Calculated properties

r2SCAN on r2SCAN+rVV10 geometries run on free-standing wz-AlN(0001) (bulk space group P6_3mc, thickness of 7 cation layers), p(2×2), +P face capped with 3 OH⁻ and −P face with 3 H⁺, 1 Sc on Al sites per 33 Å², dopants in the top cation layer of the +P face (remark: not checked against measurements; includes a lasting rearrangement of the host) finished: solution energy (taking up rock-salt ScN and giving off wurtzite AlN) = -0.573 eV per Sc
LDA on r2SCAN+rVV10 geometries run on suspended 6-cation-layer-thick TiO2 membrane cut parallel to the (101) plane of anatase (I41/amd), 2×1 supercell, non-passivated, 2 Sc_Ti and 1 V_O in each 39 Å² cell, dopants placed in the outermost cation layer (remark: not checked against measurements) finished: solution energy (taking up bixbyite Sc2O3 and giving off rutile TiO2) = 0.823 eV per Sc, doping-induced change in the vacuum level difference (dopant-side surface minus opposite surface) = -0.63 eV